Simulation summary

[r2SCAN on r2SCAN+rVV10 geometries] hydroxylated α-Al2O3 (0001) facet with bridge-bonded OH at a surface concentration of 15.3/nm², Cl atom (bonded to Zr; accepting an H bond from O; one of 4 alike) of intact adsorbed ZrCl4, coverage 0.73 per nm²: ground-state partial charge on Cl from Bader analysis = -0.66 e, final-state Bader charge of Cl, including the core-hole charge = 0.05 e, adsorbate's uptake of Bader electrons in response to core ionisation (overstates the charge transfer) = 0.16, initial-state Cl 2p3/2 CLS range over like atoms (max − min) = 0.14 eV
[r2SCAN] hexagonal ruthenium metal (P63/mmc), Cl–vacancy complex, Cl next to 9 Ru: partial charge on chlorine from Bader analysis = -0.47 e, Cl Bader volume = 13.4 Å^3
[r2SCAN on r2SCAN+rVV10 geometries] amorphous SiO2 with 4.1 Si-CH3 per nm², Cl atom (bonded to Si of the surface) of reacted HfCl4 (split into Cl3Hf (on O) and Cl (on Si)), coverage 0.69 per nm² (remark: one small patch, and a learned potential made the glass; other products may be lower): ground-state partial charge on Cl from Bader analysis = -0.76 e, final-state Bader charge of Cl, including the core-hole charge = 0.03 e, adsorbate's uptake of Bader electrons in response to core ionisation (overstates the charge transfer) = 0.18